Computed values

We ran r2SCAN on HSE06 geometries on Ga on Ge's site next to Ga on Ge's site in rutile GeO2 (P42/mnm) (charge 0, spin 1, about Cs symmetry, nucleus: Ge with 6 O at 1.82 to 1.93 Å, 1.93 Å from the atom with the most spin) (remark: the isotropic part lacks core polarization) and found that its isotropic ⁷³Ge hyperfine coupling a is 5.02 MHz and its axial ⁷³Ge hyperfine coupling b (A∥ = a + 2b) is 0.15 MHz. When the reaction Si3H8* → SiH3SiH2SiH2* + H* on Si-terminated C54-TiSi2(111) precovered with 3.9 (Cp) per nm² (1.82 nm² cell) is calculated with rev-vdW-DF2 (remark: this method missed its lab check on clean surfaces' barriers; the layer has a lower arrangement that the search missed; the barrier may be too high, as the path starts above the reactants' lowest state; the barrier may be too low, as DFT didn't follow the whole path; it binds differently on the clean surface; the clean surface's cell may differ in width), the energy of the transition state less that on the clean surface, both relative to the gas is 1.88 eV. We ran HISS on Cr on La's site in hexagonal La2O3 (P-3m1) (net spin 0 μB at charge +3 and 1 μB at charge +2) (remark: a lower electronic state was found; such values missed their lab check) and found that its emission width at 0 K (electron capture at charge +3) is 0.50 eV. When the band of the O-H stretch of weakly hydrogen-bonded OH bonded to Ga and In (one mode per cell) at the reacting site after the step O-Si(SiCl3)Cl2* + H2O → O-Si(SiCl3)Cl(OH)* + HCl (earlier: Si2Cl6 binds at O-H and loses Cl as HCl; SiCl3 = trichlorosilyl) on OH-terminated amorphous InGaZnO₄ (6.9 OH nm⁻²) (1.2 nm² cell) is calculated with rev-vdW-DF2 (remark: such values missed their lab check in r2SCAN+rVV10; one small patch, and a learned potential made the glass; the product may have lower forms), the harmonic wavenumber is 3573 cm-1. When inward diffusion of N at the ferromagnetic Ni(111) surface (2.1 N atoms/nm², from its most stable site on the surface to that up to 2.15 Å deep) is calculated with r2SCAN+rVV10 on rescaled rev-vdW-DF2 geometries (remark: the same calculation in rev-vdW-DF2 missed its lab check), the overall barrier (without zero-point energy) is 1.25 eV. We ran transition-state theory on PBEsol with r2SCAN+rVV10's prefactor on a single Au adatom at an A step (with a square microfacet) of Ag(111) (remark: the same calculation in r2SCAN+rVV10 missed its lab check on barriers) and found that its rate per path of hopping along the step's foot (25 °C) is 560000 s⁻¹, its rate per path of hopping along the step's foot (100 °C) is 1.2e+07 s⁻¹, its rate per path of hopping along the step's foot (250 °C) is 3.8e+08 s⁻¹ and its rate per path of hopping along the step's foot (400 °C) is 2.6e+09 s⁻¹. We ran HSE06+D3(BJ)//r2SCAN+rVV10 on one molybdenum atom adsorbed on the bare (0001) face of β-phase Si₃N₄ (remark: the same calculation in r2SCAN+rVV10 missed its lab check on metal adatoms; the surface is metastable, as it has a lower form) and found that its adsorption energy from the free atom (negative if bound) is -5.384 eV. We ran r2SCAN on substitutional La on the Ni site in amorphous Ni₆₀Nb₄₀ (mean over sites) (remark: not checked against measurements; a learned potential made the glass; only 2 sites gave a value) and found that its substitution energy (against bulk La and bulk Ni) is 2.72 eV. We ran r2SCAN+rVV10 on the reaction O-H* + O-PO(OMe)2* → (O)2PO(OMe)* + MeOH (later ligand exchange; following O-H* + PO(OMe)3 → O-PO(OMe)2* + MeOH; the grafted P is bonded to one O of the surface) on a-SiO₂ at a surface coverage of 4.1 OH/nm² (1.45 nm² cell) (remark: one patch of a glass that a learned potential made) and found that its H-O distance at the transition state (a bond that the reaction forms, shorter of two) is 1.27 Å, its H-O distance at the transition state (a bond that the reaction forms, longer of two) is 1.34 Å, its P-O distance at the transition state (a bond that the reaction forms) is 1.91 Å, its O-H distance at the transition state (a bond that the reaction breaks, shorter of two) is 1.10 Å, its O-H distance at the transition state (a bond that the reaction breaks, longer of two) is 1.16 Å and its P-O distance at the transition state (a bond that the reaction breaks) is 1.76 Å. We ran PBEsol on rescaled r2SCAN geometries on interstitial C paired with Co substituting for Cu in Cu (Fm3̄m, no. 225) (108-site supercell, 3.11 Å apart, sharing 3 host neighbours, C beside 6 Cu) (remark: not checked against measurements) and found that its binding energy (positive if they attract) is -0.010 eV. We ran PBE0-D3(BJ)//ωB97X-D3(BJ) on the gas-phase dissociative electron attachment e⁻ + Hf(OMe)4(NMe3) → Hf(OMe)3(NMe3)⁻ + OCH3 (remark: not checked against measurements) and found that its thermochemical threshold energy at 0 K is 5.08 eV. We ran PBEsol on aluminum and phosphorus co-doped tetragonal-phase Hf₀.₅Zr₀.₅O₂ (P42/nmc), at 3.12% and 3.12% of cation sites, respectively (stress-free, one quasi-random Hf15Zr15AlPO64 cell) (remark: not checked against measurements; the tetragonal cell is distorted, and is tetragonal only on average) and found that its shortest edge of the pseudocubic cell is 5.050 Å, its middle edge of the pseudocubic cell is 5.051 Å and its longest edge of the pseudocubic cell is 5.178 Å. We ran r2SCAN with semicore states on a Ga atom (bonded to 4 O at 1.85 to 1.90 Å) in indium gallium oxide (amorphous, 1 In per 2 Ga) (defect-free, quenched sample 5) (remark: such values missed their lab check; a learned potential made the glass) and found that its quadrupole coupling C_Q of ⁷¹Ga is 17.7 MHz. When CH₂C(O)CHCC(ads) → CHC(O)CHCC(ads) + H(ads) on RuAl(110) with mixed Al/Ru termination is calculated with harmonic transition-state theory on r2SCAN+rVV10//rev-vdW-DF2 (remark: the same calculation in rev-vdW-DF2 missed its lab check on barriers; the slab's lower magnetic state isn't used), the log10 of the forward rate constant in s⁻¹ (200 °C) is 7.0, the log10 of the forward rate constant in s⁻¹ (300 °C) is 8.1, the log10 of the forward rate constant in s⁻¹ (400 °C) is 8.8 and the log10 of the backward rate constant in s⁻¹ (300 °C, per site at unit coverages) is 6.4. When an O atom (bonded to 4 Zn; 2.64 Å from the defect) at an O vacancy with one H 3.5 Å away (charge -1; as H on metal; the missing O was bonded to 1 In and 3 Zn; the metals nearest to the vacant site are In at 1.6 Å, Zn at 1.9 Å, Zn at 2.6 Å, Zn at 2.6 Å and Zn at 3.0 Å) in indium zinc oxide (amorphous, 1 In per 5 Zn) is calculated with r2SCAN (remark: not checked against measurements; a learned potential made the glass; metals trap two of the electrons, and in HSE06 such forms are almost never as stable as charge +1; includes a lasting rearrangement of the glass; without the cell's charged background, about 0.2 eV higher per unit of positive charge; with the core hole its sign may differ), the initial-state O 1s binding-energy shift (relative to its element's mean in the defect-free film) is 0.03 eV and the initial-state O 1s binding-energy shift (relative to the same atom without the defect) is -0.17 eV. When F_O-doped Zn₂SnO₄ (P₄₁₂₂) at 3.12% site fraction, 1.5×10²¹ F/cm³ (periodic array of neutral dopants, site beside 3 Zn and 1 Sn, at the undoped r2SCAN lattice, site symmetry 1, no spin-orbit coupling) is calculated with r2SCAN (remark: the same calculation in HSE06 missed its lab check; another form is close in energy, and other methods may prefer it), the rise of the absorption edge (undoped host with as many electrons in rigid bands) is 1.375 eV, the optical effective mass (undoped host with as many electrons in rigid bands) is 0.471 m_e and the unscreened plasma energy (undoped host with as many electrons in rigid bands) is 2.13 eV. When the Ga-Li pair (Ga_Al–Li_Al) in wurtzite AlN (charge +1, spin 3/2, about Cs symmetry, nucleus: N with 2 Al at 1.89 Å, 1 Ga at 1.96 Å and 1 Li at 2.08 Å, 3.48 Å from the atom with the most spin) is calculated with DD-PBE0 on HSE06 geometries, the isotropic ¹⁴N hyperfine coupling a is 6.51 MHz, the axial ¹⁴N hyperfine coupling b (A∥ = a + 2b) is 11.0 MHz, the quadrupole coupling eQVzz/h of ¹⁴N is 4.97 MHz and the net spin on the atom (in its Voronoi cell) is 0.701 electrons. When N on O's site next to Sc on Zr's site in monoclinic ZrO2 (P21/c) (charge +1, spin 1/2, on the O site with 3 Zr at a mean 2.09 Å, about C1 symmetry, nucleus: N with 1 O at 1.38 Å, 1 Sc at 2.13 Å and 1 Zr at 2.25 Å, part of the defect and with the most spin) is calculated with HSE06, the net p spin on the atom (in its PAW sphere) is 0.521 electrons. When Hf on Al's site next to N on O's site in rhombohedral LaAlO3 (R-3c) (charge +2, atom: N with 1 O at 1.55 Å, 1 Al at 1.91 Å, 1 Hf at 2.13 Å and 4 La at 2.48 to 3.31 Å, part of the defect) is calculated with PBEsol ΔSCF on r2SCAN geometries (remark: such values missed their lab check), the core-level N 1s binding-energy shift (relative to N on O's site at charge -1) is 3.53 eV. We ran PBEsol on W diffusion along the Σ19 (116)[1-10] symmetric tilt grain boundary in bcc Mo (remark: the same calculation in r2SCAN missed its lab check) and found that its activation energy including any defect formation (along [1-10]) is 1.55 eV and its activation energy including any defect formation (along [33-1]) is 3.29 eV. We ran HSE06 on r2SCAN+rVV10 geometries on wz-Al₀.₇₅Sc₀.₂₅N:Mg,Hf with 2.08% Mg and 2.08% Hf as percentages of all cation sites (stress-free, one quasi-random Al34Sc12HfMgN48 cell) (remark: this method missed its lab check) and found that its calculated band gap (counting any defect levels) is 4.75 eV. When AlI(ads) → Al(ads) + I(ads) on CoAl(110) (Al/Co termination) with 5.5 P nm⁻² preadsorbed (0.91 nm² cell) is calculated with harmonic transition-state theory on r2SCAN+rVV10//rev-vdW-DF2 (remark: the same calculation in rev-vdW-DF2 missed its lab check on clean surfaces' barriers; the energy of spin polarization is rev-vdW-DF2's; the slab's lower magnetic state isn't used), the log10 of the backward rate constant in s⁻¹ (300 °C, per site at unit coverages) is 8.7. We ran r2SCAN molecular dynamics on the Al PKA in aluminum antimonide (AlSb) (F4̄3m, no. 216) (bonded to 4 Sb, 144-atom cell at 0 K, kicked about 3° off [-1-1-1], 68° from pointing at a bonded neighbour, on a line that passes 2.3 Å from the Sb atom 4.6 Å ahead, one trajectory after a recoil of 24.8 eV) and found that its distance of the struck atom from its site (at 35.62 fs) is 4.38 Å, its distance of the struck atom from its site (at 54.31 fs) is 6.37 Å, its distance of the struck atom from its site (at 80.8 fs) is 5.10 Å, its distance of the struck atom from its site (at 120.89 fs) is 2.17 Å, its distance of the struck atom from its site (at 179.8 fs) is 0.36 Å and its distance of the struck atom from its site (at 271 fs) is 3.59 Å. We ran PBEsol ΔSCF on r2SCAN geometries on the N-Si pair (N_O–Si_Hf) in hafnon (HfO₄Si) (charge +1, atom: O with 1 N at 1.52 Å, 1 Si at 1.70 Å and 1 Hf at 2.29 Å, 1.5 Å from the defect) (remark: such values missed their lab check) and found that its core-level O 1s binding-energy shift (relative to the perfect crystal) is 2.17 eV. We ran PBEsol on a freestanding 1.19 nm (0001) film of Co (P6₃/mmc, no. 194) (6 atomic layers, with 9.6 H atoms/nm² adsorbed in an ordered layer on the top face, 300 K, current along [1-100]) (remark: not checked against measurements) and found that its ballistic conductance per width (Fermi level shifted by -0.2 eV) is 15.6 G₀/nm, its ballistic conductance per width (Fermi level shifted by -0.1 eV) is 16.4 G₀/nm, its ballistic conductance per width (Fermi level shifted by +0.1 eV) is 17.7 G₀/nm and its ballistic conductance per width (Fermi level shifted by +0.2 eV) is 18.8 G₀/nm. When the reactant complex (RC) for the abstraction RuF₅(g) + GeH₃(g) → RuF₄(g) + GeH₃F(g) (quintet) is calculated with ωB97X-D3(BJ), the entropy at 298 K and 1 bar relative to the separated reactants is -137.9 J/(mol K), the Ru-Ge distance (additional bond between the two reactants) is 3.07 Å, the Ru-Ge Mayer bond order (additional bond between the two reactants) is 0.24, the Ru-H distance (additional bond between the two reactants) is 1.82 Å, the Ru-H Mayer bond order (additional bond between the two reactants) is 0.39 and the total Hirshfeld charge on the first reactant's atoms is -0.26 e. We ran HSE06 on the nitrogen vacancy with added hydrogen near the interface of pseudomorphic Al₀.₂₅Ga₀.₇₅N on GaN(0001) (1.0 Å into the Al0.25Ga0.75N from interface 1, the Ga face, (0001), of GaN against Al0.25Ga0.75N) (remark: one site in one model; the passivant doesn't stay bonded at the defect; not checked against measurements) and found that its binding energy (positive if bound) relative to interstitial H 5.0 Å into the Al0.25Ga0.75N (Fermi level at the VBM of GaN) is -0.16 eV and its binding energy (positive if bound) relative to interstitial H 5.0 Å into the Al0.25Ga0.75N (Fermi level at mid-gap of GaN) is 0.78 eV. We ran PBEsol on rescaled r2SCAN geometries (VASP) on Al on Au's site at the coherent twin boundary on (111) in Au (Fm-3m) (remark: not checked against measurements) and found that its segregation energy (on the site nearest the fault plane, negative if bound) is -0.025 eV. We ran RPBE//rev-vdW-DF2 on the reaction Al(N(CH3)2)3* → Al(N(CH3)2)2* + N(CH3)2* on Al-terminated θ-CuAl2(001) precovered with 21.9 Cu per nm² (1.83 nm² cell) (remark: the surface itself rearranges; the layer has a lower arrangement that the search missed; the layer rearranges into a lower form than its reference; the layer is metastable) and found that its activation barrier from the adsorbed reactant is 0.77 eV. We ran PBEsol ΔSCF on r2SCAN geometries on a Hf atom (bonded to 6 O at 1.94 to 2.23 Å; 2.9 Å from the defect's centre; 3.0 Å into the monoclinic HfO2(010) from the electrode's outer plane) at H on O's site (2.0 Å into the monoclinic HfO2(010) from the electrode's outer plane) in a stack of TiN(001)/monoclinic HfO₂(010)/TiN(001) capacitor with excess oxygen (7.5 atoms/nm²) (remark: atoms' shifts narrowly missed their lab check; one small model of the interface; includes a wider rearrangement of the stack; atoms move off their sites; the shift's zero is unsure by a few tenths of an eV; the frozen core made Hf's shifts 21% too large in test molecules) and found that its core-level Hf 4f binding-energy shift (relative to the mean line 3 to 5.5 Å from the metal in the monoclinic HfO2(010) without the defect) is -0.18 eV, its initial-state part of the Hf 4f shift (relative to the mean line 3 to 5.5 Å from the metal in the monoclinic HfO2(010) without the defect) is -0.12 eV and its final-state (screening) part of the Hf 4f shift (relative to the mean line 3 to 5.5 Å from the metal in the monoclinic HfO2(010) without the defect) is -0.06 eV. When a Si-site vacancy close to the SiO₂/4H-SiC interface, model 3 with SiO₂ on both polar faces (5.8 Å into the 4H-SiC from interface 1, the Si face, (0001), of 4H-SiC against SiO2, at a site bonded to 4 C) is calculated with r2SCAN (remark: one site in one model; the defect moves or rebonds away from this site; includes a wider rearrangement of the stack; the same calculation in HSE06 missed its lab check), the transition level above valence band of 4H-SiC (+2/+1) is 0.96 eV and the transition level above valence band of 4H-SiC (+1/0) is 1.67 eV. When interstitial Na (Naᵢ) diffusion in titanium nitride (Ti₂N) (P4₂/mnm, no. 136) is calculated with RPBE on r2SCAN geometries (remark: not checked against measurements), the migration barrier (along [001]) is 0.08 eV, the migration barrier (in all three dimensions) is 2.37 eV and the solution energy at the highest saddle (against bulk Na) is 6.25 eV.